Calculated properties

r²SCAN+SOC predicts that AlTeBr [C2/m] has a spin-orbit-induced spin splitting in the valence band of 0.00 meV, a k-linear spin-splitting coefficient of the valence band of 0.00 eV Å, a conduction band spin-splitting energy of 0.00 meV and a SOC-induced spin-splitting parameter α (conduction band) of 0.00 eV Å.